Simulation summary

HSE06 predicts that a (0001)-cut slab of Sn3Cu2 (about 13 Å thick, with Al for the outermost Sn) has a calculated Eg of 0.00 eV.
HSE06+D3 predicts that a 2D sheet of Ga3InSe3S (Pm, monoclinic) (2 layers) has a calculated Eg of 2.42 eV.